DFT results

DFT-LDA run on magnesium-doped tetragonal Hf₀.₅Zr₀.₅O₂ (space group P42/nmc) with Mg on 9.38% of its cation sites and compensating vacancies on 4.69% of its O sites, cell and ions relaxed to zero stress, single Zr₁₅Hf₁₄Mg₃O₆₁ SQS cell (remark: not checked against measurements) finished: shortest pseudocubic lattice parameter = 5.013 Å, middle pseudocubic lattice parameter = 5.015 Å, pseudocubic long-axis length = 5.051 Å
r²SCAN+rVV10 run on O-deficient monoclinic Hf₀.₅Zr₀.₅O₂ (P21/c) with 1.56% of O sites vacant and uncompensated, cell and ions relaxed to zero stress, single Hf₁₆Zr₁₆O₆₃ SQS cell (remark: not checked against measurements) finished: shortest pseudocubic lattice parameter = 5.105 Å, middle pseudocubic lattice parameter = 5.212 Å, pseudocubic long-axis length = 5.260 Å
r2SCAN meta-GGA run on samarium-doped tetragonal Hf₀.₅Zr₀.₅O₂ (space group P42/nmc) with Sm on 18.8% of its cation sites and compensating vacancies on 4.69% of its O sites, cell and ions relaxed to zero stress, single Hf₁₃Zr₁₃Sm₆O₆₁ SQS cell (remark: not checked against measurements; the tetragonal cell is distorted, and is tetragonal only on average; nearer to cubic than to tetragonal) finished: shortest pseudocubic lattice parameter = 5.165 Å, middle pseudocubic lattice parameter = 5.175 Å, pseudocubic long-axis length = 5.190 Å
DFT-LDA run on La-doped m-ZrO₂ (P21/c, 12.5% cation substitution, 3.12% of O sites vacant for charge compensation, dopants filling successive cation planes normal to the polar-phase c axis), fully relaxed Zr₂₈La₄O₆₂ supercell (remark: not checked against measurements) finished: shortest pseudocubic lattice parameter = 5.134 Å, middle pseudocubic lattice parameter = 5.221 Å, pseudocubic long-axis length = 5.285 Å
DFT-LDA run on O-deficient, Pb-doped monoclinic Hf₀.₅Zr₀.₅O₂ (P21/c), 3.12% of cation sites holding Pb and 1.56% of O sites empty for charge neutrality, cell and ions relaxed to zero stress, single Zr₁₆Hf₁₅PbO₆₃ SQS cell (remark: not checked against measurements) finished: shortest pseudocubic lattice parameter = 5.058 Å, middle pseudocubic lattice parameter = 5.182 Å, pseudocubic long-axis length = 5.224 Å
DFT-LDA run on t-ZrO₂ (space group P42/nmc) with 6.25% La on cation sites, 1.56% compensating V_O and 3.12% uncompensated V_O, each per O site, cell and ions relaxed to zero stress, single Zr₃₀La₂O₆₁ SQS cell (remark: not checked against measurements) finished: shortest pseudocubic lattice parameter = 5.060 Å, middle pseudocubic lattice parameter = 5.067 Å, pseudocubic long-axis length = 5.128 Å
DFT (PBEsol) run on ZrO₂ + 6.25 at.% In + 6.25 at.% Nb (cation basis), orthorhombic Pbca, antipolar, cell and ions relaxed to zero stress, single Zr₂₈In₂Nb₂O₆₄ SQS cell (remark: not checked against measurements) finished: shortest pseudocubic lattice parameter = 5.016 Å, middle pseudocubic lattice parameter = 5.070 Å, pseudocubic long-axis length = 5.243 Å
DFT (PBEsol) run on Pca2₁ HfO₂ with 3.12% Ba on cation sites, compensated by vacancies on 1.56% of O sites, ε_xx = ε_yy = 0% referred to the polar phase's (111) plane, this phase's own lowest-energy orientation, one SQS realization, Hf₃₁BaO₆₃ (remark: not checked against measurements) finished: shortest pseudocubic lattice parameter = 5.021 Å, middle pseudocubic lattice parameter = 5.065 Å, pseudocubic long-axis length = 5.249 Å
DFT-LDA run on Pca2₁ ZrO₂ with Y on 6.25% and Ta on 6.25% of the cation sites, ε_xx = ε_yy = 0% referred to the polar phase's (001) plane, this phase's own lowest-energy orientation, one SQS realization, Zr₂₈Y₂Ta₂O₆₄ (remark: not checked against measurements) finished: shortest pseudocubic lattice parameter = 5.024 Å, middle pseudocubic lattice parameter = 5.039 Å, pseudocubic long-axis length = 5.216 Å
DFT-LDA run on O-deficient, Gd-doped monoclinic HfO₂ (P21/c), 6.25% of cation sites holding Gd and 1.56% of O sites empty for charge neutrality, cell and ions relaxed to zero stress, single Hf₃₀Gd₂O₆₃ SQS cell (remark: not checked against measurements) finished: shortest pseudocubic lattice parameter = 5.090 Å, middle pseudocubic lattice parameter = 5.151 Å, pseudocubic long-axis length = 5.248 Å
r²SCAN+rVV10 run on aluminum-doped tetragonal Hf₀.₅Zr₀.₅O₂ (space group P42/nmc) with Al on 6.25% of its cation sites and compensating vacancies on 1.56% of its O sites, ε_xx = ε_yy = -2% referred to the polar phase's (111) plane, this phase's own lowest-energy orientation, one SQS realization, Hf₁₅Zr₁₅Al₂O₆₃ (remark: not checked against measurements; the tetragonal cell is distorted, and is tetragonal only on average) finished: shortest pseudocubic lattice parameter = 5.063 Å, middle pseudocubic lattice parameter = 5.080 Å, pseudocubic long-axis length = 5.204 Å
r2SCAN meta-GGA run on ZrO₂:Ge (Pca2₁, Ge on 6.25% of cation sites), ε_xx = ε_yy = -1% referred to the polar phase's (001) plane, this phase's own lowest-energy orientation, one SQS realization, Zr₃₀Ge₂O₆₄ (remark: not checked against measurements) finished: shortest pseudocubic lattice parameter = 5.003 Å, middle pseudocubic lattice parameter = 5.112 Å, pseudocubic long-axis length = 5.265 Å
DFT (PBEsol) run on monoclinic P21/c ZrO₂ co-doped with Ga (3.12%) and Nb (3.12%) on the cation sublattice, cell and ions relaxed to zero stress, single Zr₃₀GaNbO₆₄ SQS cell (remark: not checked against measurements) finished: shortest pseudocubic lattice parameter = 5.115 Å, middle pseudocubic lattice parameter = 5.189 Å, pseudocubic long-axis length = 5.296 Å
DFT (PBEsol) run on tetragonal (P42/nmc) HfO2 with Ca on 3.12% of the cation sites and compensating vacancies on 1.56% of the O sites, stress-free, one quasi-random Hf31CaO63 cell (remark: not checked against measurements) finished: shortest pseudocubic lattice parameter = 5.059 Å, middle pseudocubic lattice parameter = 5.060 Å, pseudocubic long-axis length = 5.159 Å
r2SCAN meta-GGA run on Ce-doped monoclinic HfO₂ (P21/c) with 6.25% of cation sites substituted, ε_xx = ε_yy = -2% referred to the polar phase's (001) plane, this phase's own lowest-energy orientation, one SQS realization, Hf₃₀Ce₂O₆₄ (remark: not checked against measurements) finished: shortest pseudocubic lattice parameter = 4.957 Å, middle pseudocubic lattice parameter = 5.163 Å, pseudocubic long-axis length = 5.396 Å
HSE06 hybrid DFT run on monoclinic (P21/c) ZrO2 with La on 12.5% of the cation sites and compensating vacancies on 3.12% of the O sites, stress-free, one quasi-random Zr28La4O62 cell (remark: not checked against measurements) finished: shortest pseudocubic lattice parameter = 5.225 Å, middle pseudocubic lattice parameter = 5.254 Å, pseudocubic long-axis length = 5.378 Å
r²SCAN+rVV10 run on O-deficient, Lu-doped monoclinic ZrO₂ (P21/c), 6.25% of cation sites holding Lu and 1.56% of O sites empty for charge neutrality, ε_xx = ε_yy = -2% referred to the polar phase's (001) plane, this phase's own lowest-energy orientation, one SQS realization, Zr₃₀Lu₂O₆₃ (remark: not checked against measurements) finished: shortest pseudocubic lattice parameter = 4.970 Å, middle pseudocubic lattice parameter = 5.169 Å, pseudocubic long-axis length = 5.376 Å
DFT (PBEsol) run on Ba:ZrO₂ in the antipolar Pbca phase, 3.12 cation% Ba, with compensating V_O on 1.56% of O sites, ε_xx = ε_yy = +2% referred to the polar phase's (111) plane, this phase's own lowest-energy orientation, one SQS realization, Zr₃₁BaO₆₃ (remark: not checked against measurements) finished: shortest pseudocubic lattice parameter = 5.089 Å, middle pseudocubic lattice parameter = 5.140 Å, pseudocubic long-axis length = 5.315 Å
DFT-LDA run on antipolar orthorhombic (Pbca) Hf0.5Zr0.5O2, clamped to the polar phase's (111) plane at +1% biaxial strain, in its own lowest orientation, one quasi-random Hf16Zr16O64 cell (remark: not checked against measurements) finished: shortest pseudocubic lattice parameter = 5.000 Å, middle pseudocubic lattice parameter = 5.034 Å, pseudocubic long-axis length = 5.216 Å
DFT-LDA run on monoclinic (P21/c) ZrO₂ with Al on 12.5% of cation sites and F on 6.25% of anion sites, cell and ions relaxed to zero stress, single Zr₂₈Al₄O₆₀F₄ SQS cell (remark: not checked against measurements) finished: shortest pseudocubic lattice parameter = 5.049 Å, middle pseudocubic lattice parameter = 5.093 Å, pseudocubic long-axis length = 5.278 Å
r2SCAN meta-GGA run on neodymium-doped tetragonal HfO₂ (space group P42/nmc) with Nd on 6.25% of its cation sites and compensating vacancies on 1.56% of its O sites, ε_xx = ε_yy = +2% referred to the polar phase's (111) plane, this phase's own lowest-energy orientation, one SQS realization, Hf₃₀Nd₂O₆₃ (remark: not checked against measurements; the tetragonal cell is distorted, and is tetragonal only on average) finished: shortest pseudocubic lattice parameter = 5.126 Å, middle pseudocubic lattice parameter = 5.167 Å, pseudocubic long-axis length = 5.200 Å
HSE06 hybrid DFT run on scandium-doped tetragonal HfO₂ (space group P42/nmc) with Sc on 18.8% of its cation sites and compensating vacancies on 4.69% of its O sites, cell and ions relaxed to zero stress, single Hf₂₆Sc₆O₆₁ SQS cell (remark: not checked against measurements; the tetragonal cell is distorted, and is tetragonal only on average; nearer to cubic than to tetragonal) finished: shortest pseudocubic lattice parameter = 5.074 Å, middle pseudocubic lattice parameter = 5.079 Å, pseudocubic long-axis length = 5.094 Å
r2SCAN meta-GGA run on tetragonal (P42/nmc) ZrO2 with Ce on 6.25% of the cation sites, clamped to the polar phase's (111) plane at +3% biaxial strain, in its own lowest orientation, one quasi-random Zr30Ce2O64 cell (remark: not checked against measurements; the tetragonal cell is distorted, and is tetragonal only on average) finished: shortest pseudocubic lattice parameter = 5.154 Å, middle pseudocubic lattice parameter = 5.189 Å, pseudocubic long-axis length = 5.305 Å
HSE06 hybrid DFT run on t-ZrO₂ (space group P42/nmc) co-doped with 6.25% Al and 6.25% Y on cation sites plus 3.12% compensating V_O per O site, cell and ions relaxed to zero stress, single Zr₂₈Al₂Y₂O₆₂ SQS cell (remark: not checked against measurements; the tetragonal cell is distorted, and is tetragonal only on average) finished: shortest pseudocubic lattice parameter = 5.074 Å, middle pseudocubic lattice parameter = 5.099 Å, pseudocubic long-axis length = 5.143 Å